{"compound": "Li2BiIO6", "space_group": "Fm-3m, #225", "method": "GW (G0W0@HSE06)", "calculated bandgap energy [eV]": 3.15}
{"compound": "AlSeF", "space_group": "C2/m, #12", "method": "DD-RSH-CAM", "calculated bandgap energy [eV]": 5.57}